evGW@r²SCAN predicts that Al2Rb2SiGe (Amm2) has a computed band gap of 0.55 eV.

revPBE0 predicts that MoTl6O12 (R-3) has a computed band gap of 2.18 eV.

PBEsol+SOC predicts that Ni3Ge (P63/mmc) has a computed band gap of 0.00 eV.

DFT-HSE06 predicts that HgLaS2 (Pmma) (on the lattice of LaAuS2) has a computed band gap of 0.00 eV.